Calculated properties

crystal; symmetry; system; method; remark; result; expt.
CoPtCu₂; P4mm; -; DFT (PBEsol); -; "unscreened plasma frequency along c 5.232 eV; ρ_0λ averaged over transport directions 9.857 10⁻¹⁶ Ω m²; bulk resistivity × MFP, basal plane 8.847 10⁻¹⁶ Ω m²; product of resistivity and electron mean free path along the c direction 12.77 10⁻¹⁶ Ω m²"; -
Ti₂N₂ClBr; Pmm2; (001)-plane biaxial strain: -1.5%; hybrid DFT (HSE06); -; calculated band gap 1.63 eV; -
InBN₂; P3m1; -; MACE-MPA-0 (machine-learned potential); without LO-TO splitting; highest-frequency Γ mode without LO–TO splitting 1187 cm⁻¹; -
MgZnO₂; R3m; (0001)-plane biaxial strain: -1.2%; PET-OMat-S (machine-learned potential); -; "strain energy per atom 2.625 meV per atom; direction-averaged in-plane stress σ_ip (positive for tension) -2.921 GPa"; -
Cu₂InAlO₄; P3̄m1; -; DFT (LDA); doubtful; hole effective mass (harmonic mean over directions) 3.360 m0; -
WVO₄; Cmmm; under uniaxial strain of -3% in the [100] direction; DFT (PBEsol); -; magnetic moment 0.00 μB/atom; -
CdInS2Br; C2/m; -; PBE+D3(BJ); doubtful; hole effective mass (harmonic mean over directions) 0.911 m0; -
Ag₇VO₆; R3; -; PBE+U; -; magnetic moment 0.00 μB/atom; -
SrZr₃O₆; R32; 10 GPa; DFT (PBEsol); -; volumetric change -5.682 %; -
ScHfRu₂; P4/mmm; -; AM05; -; formation energy -0.67 eV/atom; -
TaWMo₂Se₈; Cm; under uniaxial strain of +1.5% in the [010] direction; DFT (LDA); doubtful; N(E) within ~0.4 eV of E_F 0.266 states/eV per atom; -
CuPt-ordered InGaSb2; R3m; -; PW91; -; calculated band gap 0.00 eV; Ga0.5In0.5Sb (alloy, F-43m): band gap = 0.34 eV
WNi; P4/mmm; (001)-plane biaxial strain: -1.2%; DFT (PBEsol); -; ε_⊥ (normal to the (001) plane) 1.579 %; -
Ti3N2O3; Cm; -0.5% biaxial strain in the (010) plane; DFT (r2SCAN); -; "a-axis lattice constant 9.657 Å; lattice parameter b 3.846 Å; cell parameter along the c axis 9.795 Å; mass per unit volume 4.010 g/cm3; mean nearest-neighbor separation 1.934 Å; smallest first-neighbour distance of nitrogen 1.967 Å"; -
TaNbO5; Pm; at 1.5 GPa; DFT (PBEsol); -; calculated minimum direct band gap 2.525 eV; -
MgNiO₂; P3m1; -; SevenNet-0 (machine-learned potential); -; incompressibility 155 GPa; -
Ti₃V₃GeSi₂; P6̄2m; -; DFT (PBE); -; formation energy -0.54 eV/atom; -
MgSnP2; R3m; -; DFT (r2SCAN); doubtful; formation energy -0.33 eV/atom; -
ZnSnPAs; I2₁2₁2₁; under uniaxial strain of +1.5% in the [001] direction; DFT (PBEsol); -; "first-shell As bond distance (max.) 2.607 Å; average strain perpendicular to the loading direction -0.496 %"; -
K₂TaNbO₆; R3m; (0001)-plane biaxial strain: +3%; DFT (PBE); -; "strain energy per atom 17.91 meV per atom; direction-averaged in-plane stress σ_ip (positive for tension) 7.097 GPa"; -
ZrHfSiN; R3m; -; RPBE; -; "N(E) within ~0.2 eV of E_F 0.435 states/eV per atom; average electron speed at the Fermi level 5.854 10⁵ m/s"; -
MoBiBr; P6̄m2; -; PET-OMat-S (machine-learned potential); doubtful: it includes the strain energy of another functional's geometry; formation energy 0.26 eV/atom; -
tetragonal lanthanum oxychloride; P4/nmm; -; PBE0@PBE; -; calculated minimum direct band gap 7.127 eV; -
rock salt titanium nitride; Fm3̄m; (001)-plane biaxial strain: +1%; DFT (LDA); -; "N(E) within ~0.2 eV of E_F 0.406 states/eV per atom; average electron speed at the Fermi level 7.241 10⁵ m/s; strain energy per atom 4.077 meV per atom; direction-averaged in-plane stress σ_ip (positive for tension) 7.460 GPa"; -